Simulation summary

r²SCAN+rVV10 gives Au_5/h-BN monolayer (lowest flat-lying form) a minimum Au-Au interatomic distance in the cluster of 2.59 angstrom, a minimum distance to surface B atoms of 3.05 angstrom, a total Bader charge of the cluster of -0.01 e, a net spin magnetization of the cluster by Hirshfeld partitioning of 0.8 μB and a cluster adhesion energy referenced to the unrelaxed gas-phase cluster in its supported shape (positive means bound) of 1.08 eV.